At the HSE06 level, zinc diphosphide (space group P4_12_12) (carriers: holes) shows a smallest HSE06 direct gap between the top two valence bands near the band edge of 0.00 eV.
According to HSE06, CaFeMoSb2(PO4)6 (space group R3) (carriers: both) (remark: without spin-orbit coupling) has a smallest HSE06 direct gap between the top two valence bands near the band edge of 0.00 eV.
At the HSE06 level, ZnAl2P2S (space group Pca2_1) (carriers: holes) shows a smallest HSE06 direct gap between the top two valence bands near the band edge of 0.05 eV.
According to HSE06, rock-salt magnesium selenide (carriers: both) has a smallest HSE06 direct gap between the top two valence bands near the band edge of 0.00 eV.